First-principles data

Si vacancy near the SiO2/Si0.75Ge0.25(001) interface (Si0.75Ge0.25 strained to Si), Si0.75Ge0.25 side of interface 2, depth 2.0 Å, 4 Si first neighbours by DFT (r2SCAN) (remark: one site in one model; one charge is only metastable; a nearby site is lower; a lower state of another sort isn't counted; the defect moves or rebonds away from this site; includes a wider rearrangement of the stack; the carrier is trapped on other atoms nearby; not converged with the cell's size; the same calculation in HSE06 missed its lab check) → ε(+1/0) − E_VBM, Si0.75Ge0.25 -1.50 eV